{"formula": "Ru", "sg": "#194", "case": "shear plane (0001), shear direction [1-100], isotropic tension held at 2 GPa, remaining stresses relaxed, with the hydrostatically expanded crystal as the stress and strain reference", "xc": "r²SCAN", "volume strain εV under 17.5% applied shear strain [%]": 1.5}
{"formula": "RuAl", "sg": "#221", "case": "biaxial tension, εxx = εyy, σzz = 0, z ⊥ (111)", "xc": "r²SCAN", "remark": "run without spin, though a magnetic state lies lower at the highest stress", "change in volume when biaxially strained by 0.8% [%]": 1.1, "change in volume when biaxially strained by 2% [%]": 2.8, "change in volume when biaxially strained by 4% [%]": 5.8, "change in volume when biaxially strained by 6% [%]": 9.1, "change in volume when biaxially strained by 8% [%]": 12.5}
{"formula": "Ge", "sg": "#227", "case": "pure shear stress on the (110) plane in the [1-10] direction", "xc": "r²SCAN", "volume strain εV under 21% applied shear strain [%]": -0.6, "volume strain εV under 24.5% applied shear strain [%]": -1.0, "volume strain εV under 28% applied shear strain [%]": -1.4, "volume strain εV under 31.5% applied shear strain [%]": -2.0, "volume strain εV under 35% applied shear strain [%]": -2.8, "volume strain εV under 38.5% applied shear strain [%]": -3.7}
{"formula": "TaN", "sg": "#187", "case": "WC structure, under uniaxial tensile stress along [0001]", "xc": "r²SCAN", "remark": "past the first instability in r2SCAN", "volume strain εV in tension at ε = 32.5% [%]": 27.7, "volume strain εV in tension at ε = 35% [%]": 30.1, "volume strain εV in tension at ε = 37.5% [%]": 32.0}
{"formula": "NiAl", "sg": "Pm-3m", "case": "in shear on (123) along [-1-11], other stresses relaxed", "xc": "r²SCAN", "volume strain εV under 1.4% applied shear strain [%]": 0.0, "volume strain εV under 3.5% applied shear strain [%]": 0.1, "volume strain εV under 7% applied shear strain [%]": 0.2, "volume strain εV under 10.5% applied shear strain [%]": 0.3, "volume strain εV under 14% applied shear strain [%]": 0.5, "volume strain εV under 17.5% applied shear strain [%]": 0.7}
{"formula": "GaAs", "sg": "#216", "case": "ordered substitutional alloy with Zn occupying 1/8 of the Ga sites, neutral Ga7ZnAs8 supercell, space group F-43m, uniaxial tension along [111], all other stress components relaxed", "xc": "r²SCAN", "volume strain εV in tension at ε = 15% [%]": 10.4, "volume strain εV in tension at ε = 16.5% [%]": 11.9, "volume strain εV in tension at ε = 17.5% [%]": 12.8, "volume strain εV in tension at ε = 18.8% [%]": 14.1, "volume strain εV in tension at ε = 20% [%]": 15.6}
{"formula": "Al2O3", "sg": "#167", "case": "corundum structure, (0001)[1-100] shear, all other stress components relaxed", "xc": "r²SCAN", "volume strain εV under 19.2% applied shear strain [%]": 3.9, "volume strain εV under 21% applied shear strain [%]": 4.8}
{"formula": "MoSi2", "sg": "#139", "case": "C11b, uniaxial strain ⊥ (100), transverse lattice vectors fixed", "xc": "r²SCAN", "remark": "past the first instability in r2SCAN", "volume strain εV in tension at ε = 18% [%]": 18.0, "volume strain εV in tension at ε = 21% [%]": 21.0, "volume strain εV in tension at ε = 24% [%]": 24.0}
{"formula": "AlN", "sg": "#186", "case": "wurtzite-type, uniaxial deformation normal to (0001) without Poisson relaxation", "xc": "r²SCAN", "volume strain εV in tension at ε = 16.5% [%]": 16.5, "volume strain εV in tension at ε = 18% [%]": 18.0}
{"formula": "SiO2", "sg": "P3121", "case": "α-quartz structure, in tension along [10-10], other stresses relaxed", "xc": "r²SCAN", "volume strain εV in tension at ε = 42.5% [%]": 7.6, "volume strain εV in tension at ε = 43.8% [%]": 8.2}
{"formula": "Si", "sg": "Fd-3m", "case": "under a constant hydrostatic pressure of 8 GPa, in tension along [111], other stresses relaxed, stress and strain counted from the hydrostatic state", "xc": "r²SCAN", "volume strain εV in tension at ε = 1% [%]": 0.6, "volume strain εV in tension at ε = 2.5% [%]": 1.4, "volume strain εV in tension at ε = 5% [%]": 2.8, "volume strain εV in tension at ε = 7.5% [%]": 4.3, "volume strain εV in tension at ε = 10% [%]": 5.9, "volume strain εV in tension at ε = 12.5% [%]": 7.5}
{"formula": "Mo", "sg": "#229", "case": "relaxed (112)[-1-11] shear, constant hydrostatic P = 8 GPa, stress and strain measured from the pressurized state", "xc": "r²SCAN", "volume strain εV under 19.2% applied shear strain [%]": 1.2, "volume strain εV under 21% applied shear strain [%]": 1.3}
{"formula": "CoSi2", "sg": "#225", "case": "fluorite-type structure, under a constant hydrostatic pressure of 4 GPa, in shear on (001) along [110], other stresses relaxed, stress and strain counted from the hydrostatic state", "xc": "r²SCAN", "remark": "the structure may change to another form before the highest stress; past the first instability in r2SCAN", "volume strain εV under 28% applied shear strain [%]": 2.2, "volume strain εV under 31.5% applied shear strain [%]": 2.9, "volume strain εV under 35% applied shear strain [%]": 3.8, "volume strain εV under 38.5% applied shear strain [%]": 4.8, "volume strain εV under 42% applied shear strain [%]": 5.7}
{"formula": "Ga2O3", "sg": "C2/m", "case": "β-gallia-type structure, axes b < c < a, β = 104°, in uniaxial strain normal to (100), lateral lattice held", "xc": "r²SCAN", "remark": "past the first instability in r2SCAN", "volume strain εV in tension at ε = 9% [%]": 9.0, "volume strain εV in tension at ε = 9.8% [%]": 9.7, "volume strain εV in tension at ε = 10.5% [%]": 10.5, "volume strain εV in tension at ε = 12% [%]": 12.0}
{"formula": "GaN", "sg": "#186", "case": "WZ, (10-11)[-12-10] shear loading, other σij = 0", "xc": "r²SCAN", "volume strain εV under 21% applied shear strain [%]": -1.2, "volume strain εV under 24.5% applied shear strain [%]": -1.7, "volume strain εV under 28% applied shear strain [%]": -2.2, "volume strain εV under 31.5% applied shear strain [%]": -3.0, "volume strain εV under 33.2% applied shear strain [%]": -3.4, "volume strain εV under 35% applied shear strain [%]": -4.1}
{"formula": "GaP", "sg": "#216", "case": "tensile axis ∥ [110], all other σij = 0", "xc": "r²SCAN", "volume strain εV in tension at ε = 1% [%]": 0.6, "volume strain εV in tension at ε = 2.5% [%]": 1.4, "volume strain εV in tension at ε = 5% [%]": 2.7, "volume strain εV in tension at ε = 7.5% [%]": 3.9, "volume strain εV in tension at ε = 10% [%]": 5.2, "volume strain εV in tension at ε = 12.5% [%]": 6.2}
{"formula": "CaF2", "sg": "#225", "case": "cubic fluorite phase, [100] tensile loading, zero lateral and shear stresses", "xc": "r²SCAN", "volume strain εV in tension at ε = 1% [%]": 0.6, "volume strain εV in tension at ε = 2.5% [%]": 1.4, "volume strain εV in tension at ε = 5% [%]": 2.9, "volume strain εV in tension at ε = 7.5% [%]": 4.4, "volume strain εV in tension at ε = 10% [%]": 6.1}
{"formula": "LiTaO3", "sg": "#161", "case": "LiNbO3-type, (01-12)[0-111] shear, other stress components relaxed", "xc": "r²SCAN", "volume strain εV under 19.2% applied shear strain [%]": 2.2, "volume strain εV under 21% applied shear strain [%]": 7.0}
{"formula": "Al", "sg": "Fm-3m", "case": "in tension along [100], other stresses relaxed", "xc": "r²SCAN", "volume strain εV in tension at ε = 15% [%]": 8.2, "volume strain εV in tension at ε = 17.5% [%]": 9.8}
{"formula": "TiSi2", "sg": "Fddd", "case": "C54 structure, axes b < a < c, in shear on (001) along [100], other stresses relaxed", "xc": "r²SCAN", "volume strain εV under 1.4% applied shear strain [%]": 0.0, "volume strain εV under 3.5% applied shear strain [%]": 0.0, "volume strain εV under 7% applied shear strain [%]": 0.0, "volume strain εV under 10.5% applied shear strain [%]": 0.0, "volume strain εV under 14% applied shear strain [%]": 0.0, "volume strain εV under 17.5% applied shear strain [%]": 0.0}
{"formula": "WSi2", "sg": "I4/mmm", "case": "C11b structure, in hydrostatic tension", "xc": "r²SCAN", "ΔV/V0 at an average linear strain of 0.8% [%]": 2.4, "ΔV/V0 at an average linear strain of 2% [%]": 6.1, "ΔV/V0 at an average linear strain of 4% [%]": 12.5, "ΔV/V0 at an average linear strain of 6% [%]": 19.1, "ΔV/V0 at an average linear strain of 8% [%]": 26.0}
{"formula": "Ta", "sg": "Im-3m", "case": "under a constant hydrostatic pressure of 4 GPa, in tension along [111], other stresses relaxed, stress and strain counted from the hydrostatic state", "xc": "r²SCAN", "remark": "the structure may change to another form before the highest stress; past the first instability in r2SCAN", "volume strain εV in tension at ε = 37.5% [%]": 14.2, "volume strain εV in tension at ε = 40% [%]": 15.0, "volume strain εV in tension at ε = 42.5% [%]": 15.2}
{"formula": "C", "sg": "#227", "case": "[100] tensile test at a constant confining pressure of 4 GPa, other stresses relaxed, stress and strain measured from the hydrostatically compressed state", "xc": "r²SCAN", "volume strain εV in tension at ε = 15% [%]": 14.0, "volume strain εV in tension at ε = 17.5% [%]": 16.8, "volume strain εV in tension at ε = 20% [%]": 19.9, "volume strain εV in tension at ε = 22.5% [%]": 23.0, "volume strain εV in tension at ε = 25% [%]": 26.2, "volume strain εV in tension at ε = 27.5% [%]": 29.6}
{"formula": "WC", "sg": "#187", "case": "WC-type, (0001)[1-100] shear, other stress components relaxed", "xc": "r²SCAN", "volume strain εV under 1.4% applied shear strain [%]": 0.0, "volume strain εV under 3.5% applied shear strain [%]": 0.1, "volume strain εV under 7% applied shear strain [%]": 0.4, "volume strain εV under 10.5% applied shear strain [%]": 0.8, "volume strain εV under 12.2% applied shear strain [%]": 1.1, "volume strain εV under 14% applied shear strain [%]": 1.4}